Calculations on ramsdellite titania in Pnma with GFN1-xTB (tight binding) (remark: doubtful) yield an electron effective mass of 3.49 m_0. As measured, TiO2 (anatase, I41/amd) has an electron mass of 1 m_e (smallest effective mass, slightly oxygen-deficient).
With GGA-PBEsol, we obtain for BaSrCaPbSe4 in P-1 (P-1 order) (remark: doubtful: it relaxed to a cell whose proportions differ from the given one's by over 8%) an electron effective mass of 0.43 m_0.
Calculations on triclinic C₂H₈ClN₅O in P1̄ (-4.5% [001] uniaxial strain) with optB86b-vdW (remark: doubtful) yield an electron effective mass of 3.93 m_0.
With mTASK, we obtain for monoclinic Ge₂Se₅ in C2/m an electron effective mass of 0.28 m_0.
With TASK, we obtain for hexagonal GeSi in P6̄m2 (biaxially strained by +1.5% in the (101̄0) plane) an electron effective mass of 0.33 m_0.
Calculations on tetragonal CuLi₂PS₄ in I4̄2m with HSE06 yield an electron effective mass of 0.54 m_0.
With r²SCAN, we obtain for orthorhombic CaHfN₂ in Pmmn (remark: doubtful) an electron effective mass of 0.37 m_0.
With GGA-PBEsol, we obtain for tetragonal GeIn₂Te₄ in I4̄ an electron effective mass of 0.25 m_0.
Calculations on orthorhombic C₂N₂Se₃ in Pnma with r²SCAN+D4 yield an electron effective mass of 0.72 m_0.
Calculations on ZnY2SnN4 in I-42m with MS0 yield an electron effective mass of 0.22 m_0.
With r²SCAN+D3(BJ)-ATM, we obtain for triclinic C₄H₂₀Cl₆Ir₂O₆ in P1̄ (+1.6% (001) biaxial strain, out-of-plane dimension fixed) (remark: doubtful) an electron effective mass of 4.14 m_0.
With r²SCAN, we obtain for rhombohedral CsH₆Ta in R3̄ (remark: doubtful) an electron effective mass of 5.37 m_0.